Compound, Symmetry, Functional, Result
Ru-Fe-Co-Ga compound RuFeCoGa, #129, DFT (r2SCAN), magnetic moment 1.11 μB per atom
La2RhPdB2N2, #115, HSE12, elastic constant C33 307.7 GPa; elastic constant C44 73.81 GPa; Poisson's ratio (Hill average) 0.292; longitudinal speed of sound in a polycrystal 5.859 km/s; transverse speed of sound in a polycrystal 3.176 km/s; elastic Debye temperature 437.5 K
Mg-Ni-Al compound Mg2NiAl, #194, MS-PBEl, density of states within about 0.2 eV of the Fermi level 0.337 states/eV per atom
PdNi5B2, Immm, hybrid DFT (HSE06), density of states within about 0.2 eV of the Fermi level 0.314 states/eV per atom